Calculated properties

When Ni₄YSi [Cmmm, orthorhombic] is calculated with GGA-PBEsol, the average DOS within approximately ±0.2 eV of the Fermi level is 0.609 states/eV per atom, the directionally averaged bare plasma frequency is 4.446 eV and the orientationally averaged ρλ figure of merit is 10.67 10⁻¹⁶ Ω m².
We ran BLYP on CuLa₃Ge₃ [Imm2, orthorhombic] and found that its average DOS within approximately ±0.2 eV of the Fermi level is 0.827 states/eV per atom.
We ran DFT-LDA on Ru₂Ni [P3̄m1, trigonal] and found that its average DOS within approximately ±0.2 eV of the Fermi level is 1.407 states/eV per atom and its ⟨v_F⟩ is 3.624 10⁵ m/s.
When AlGaNSb [Pmc2₁, orthorhombic] is calculated with GGA-PBEsol, the average DOS within approximately ±0.2 eV of the Fermi level is 0.206 states/eV per atom, the VRH shear modulus G is 36.74 GPa, the VRH Young's modulus is 96.75 GPa, the Poisson's ratio ν_H in the Hill approximation is 0.317, the aggregate compressional wave velocity V_P is 5.076 km/s and the transverse sound velocity v_t of the polycrystalline aggregate is 2.629 km/s.
We ran DFT-LDA on FeMnB₂ [Amm2, orthorhombic] (ε_biax = +4.5% in the (001) plane) and found that its average DOS within approximately ±0.2 eV of the Fermi level is 0.670 states/eV per atom, its ⟨v_F⟩ is 2.590 10⁵ m/s, its spin polarization near E_F is -32.43 %, its largest local spin magnetic moment μ_spin is 1.826 μB, its strain energy per atom is 53.04 meV atom⁻¹ and its average of the two in-plane principal stresses (tension taken as positive) is 23.09 GPa.
When Ti2PdAg [P4/mmm] is calculated with GGA-PBEsol (remark: doubtful), the average DOS within approximately ±0.2 eV of the Fermi level is 1.168 states/eV per atom.
We ran DFT-LDA on AgAuSn8 [C222] and found that its average DOS within approximately ±0.2 eV of the Fermi level is 0.465 states/eV per atom.
We ran GGA-PBEsol on AuPt₂Mg₃ [P4/mmm, tetragonal] and found that its average DOS within approximately ±0.2 eV of the Fermi level is 0.251 states/eV per atom, its VRH shear modulus G is 52.24 GPa, its VRH Young's modulus is 136.7 GPa, its elastic stiffness c11 is 180.6 GPa, its elastic stiffness c12 is 79.59 GPa and its elastic stiffness c13 is 101.7 GPa.